DFT results

A Hf dopant on an Al site next to a H interstitial (Hf_Al–H_i) in rhombohedral lanthanum aluminum oxide (C1-symmetric defect with net charge 0) was studied in r2SCAN, where its d(H–Hf) at the defect equals 1.889 Å and its total magnetic moment (spin contribution) equals 0 μB.